Calculated properties

Task: estimate the HISS result for Ge1 Sb1 Te3 [R$\bar{3}$].
Answer: calculated energy gap 0.77 eV

Task: estimate the LDA result for the neutral point defect V$_\text{O}$ (site 4 of 4) in F2 Mg1 Mn2 O8 P2 [P$\bar{1}$] (supercell size: 30 atoms).
Answer: total spin magnetic moment of the cell 0.000 μ_B and largest single-site spin moment (m$_{max}$) 4.069 μ_B